ZrPtS₄ (space group C2/m, monoclinic)
functional: PET-OMat-S+D3(BJ) (machine-learned potential)
Hill-averaged shear modulus G_H: 25.60 GPa
Young's modulus E in the Hill approximation: 64.01 GPa
isotropic Poisson ratio (VRH): 0.250

HgZnTe₂ (space group R3m, rhombohedral)
functional: Stillinger-Weber (force field)
cell volume per atom: 30.9 Å3/atom